When Nb<sub>3</sub>Se<sub>2</sub> (I4/mmm) (+2% equibiaxial strain in (001)) is calculated with DFT-LDA, the density of states within about 0.2 eV of the Fermi energy is 0.470 states/eV per atom.